Calculations on ZrMoN2 (space group R-3m) with MACE-MPA-0 (machine-learned potential) yield a bulk modulus of 225 GPa. With PBEsol, we obtain for Pt3In5Al (space group P3m1) a density of 10.54 g/cm³ and a mean distance to the nearest neighbour of 2.690 Å. Calculations on Nd2MnO4 (space group Fmmm) (with the lattice vectors of Nd2CoO4) with HSE06 yield a largest spin moment on one atom of 3.694 μB. Calculations on a sheet of As2Se3 (-1.2% uniaxial strain along a shortest lattice vector) with HSE06+D3(BJ) yield an electron affinity of 3.96 eV.